DFT results

PBEsol predicts that zinc carbodiimide [No. 122] (-1.5% axial strain in the [110] direction) has a lowest optical phonon at the zone centre (negative if imaginary) of 55.51 cm⁻¹, a mean electronic relative permittivity of 3.726 and a long-wavelength refractive index (mean over directions) of 1.930. GFN1-xTB (tight binding) predicts that B1 N3 Ti4 [No. 166] has a lowest optical phonon at the zone centre (negative if imaginary) of 111.0 cm⁻¹. PET-OMat-S (machine-learned potential) predicts that Al2 S1 Se2 [No. 109] has a lowest optical phonon at the zone centre (negative if imaginary) of 71.98 cm⁻¹, a mean lattice thermal conductivity at 300 K of 3.406 W/(m K), a lattice thermal conductivity across the c axis at 300 K of 3.560 W/(m K), a lattice thermal conductivity along the c axis at 300 K of 3.099 W/(m K) and a mean lattice thermal conductivity at 300 K with a single isotope of each element of 3.454 W/(m K). HSE06+D3(BJ) gives Sr2H4SeS3 [Cm] (-2% uniaxial strain along [001]) a lowest optical phonon at the zone centre (negative if imaginary) of 20.09 cm⁻¹. SevenNet-l3i5 (machine-learned potential) predicts that Ni1 Zn5 [No. 155] has a lowest optical phonon at the zone centre (negative if imaginary) of 86.67 cm⁻¹. CAM-B3LYP predicts that LaFeF6 [Fm-3m] (+0.8% biaxial strain in the (110) plane) has a lowest optical phonon at the zone centre (negative if imaginary) of 25.52 cm⁻¹. PBEsol predicts that MgCN2 [R-3m] (+2% biaxial strain in the (0001) plane, other dimensions held) has a lowest optical phonon at the zone centre (negative if imaginary) of 243.5 cm⁻¹, a mean electronic relative permittivity of 3.356, a long-wavelength refractive index (mean over directions) of 1.832 and a birefringence (extraordinary less ordinary index) of 0.544. CHGNet 0.3.0 (machine-learned potential) predicts that Al1 Co1 Mn2 [No. 216] (+1.5% shear deformation between [110] and [001]) has a lowest optical phonon at the zone centre (negative if imaginary) of 138.0 cm⁻¹.